Simulation summary

r2SCAN run on Sb₄Sc₅Se (Immm, no. 71) finished: DOS within ~0.4 eV of EF = 0.289 states/eV per atom